According to mTASK, LiInS₂ (lithium indium sulfide) [R3m, rhombohedral] has a directionally averaged hole effective mass (harmonic mean) of 1.104 m0.
At the DFT (LDA) level, Ge₄SF₆ [R3, rhombohedral] shows a directionally averaged hole effective mass (harmonic mean) of 0.923 m0.
At the mBJ level, IrCsSe₂ [R3̄m, rhombohedral] shows a directionally averaged hole effective mass (harmonic mean) of 0.781 m0.
At the r2SCAN+D3(BJ)-ATM level, ordered Zn₀.₈Hg₀.₂Te [R3m, rhombohedral] shows a directionally averaged hole effective mass (harmonic mean) of 0.237 m0.
According to hybrid DFT (HSE06), Sr₃As₂P [P6̄2m, hexagonal] has a directionally averaged hole effective mass (harmonic mean) of 0.559 m0.
At the DFT (r2SCAN) level, In₂B₂AsP₃ [Pm, monoclinic] (remark: doubtful: the gap is so narrow that the bands may be inverted) shows a directionally averaged hole effective mass (harmonic mean) of 0.316 m0.
At the DFT (LDA) level, ZnSr₂Se₂F₂ [P4̄m2, tetragonal] (remark: doubtful) shows a directionally averaged hole effective mass (harmonic mean) of 0.706 m0.
According to SCAN+rVV10, ZnK₂RbCsAs₂ [R3m, rhombohedral] has a directionally averaged hole effective mass (harmonic mean) of 1.534 m0.
According to DFT (LDA), CuZnHgBTe4 [I-4] has a directionally averaged hole effective mass (harmonic mean) of 0.155 m0.
At the mBJ level, ZnTlF₃ [Pm3̄m, cubic] shows a directionally averaged hole effective mass (harmonic mean) of 1.944 m0.
At the DFT (LDA) level, ordered Cd₀.₄Hg₀.₄Zn₀.₂S [Cm, monoclinic] shows a directionally averaged hole effective mass (harmonic mean) of 0.190 m0.
According to HSE06+D3(BJ), BiSbS₂Te [Cm, monoclinic] has a directionally averaged hole effective mass (harmonic mean) of 0.451 m0 and a frequency of the highest optical mode at Γ in the computed cell of 264.0 cm-1.